Calculated properties

Crystal	System	Functional	Transition-state Bader charge of the reacting Ru atom [e]	Transition-state Bader charge of the reacting W atom [e]	Transition-state Bader charge of the reacting F atom [e]
bare Ru(0001)	reaction WF5* → WF4* + F* (further dissociation; following WF6 → WF5* + F*; the grafted W is bonded to three Ru of the surface), 1.01 nm² cell	r2SCAN+rVV10	-0.26	2.41	-0.66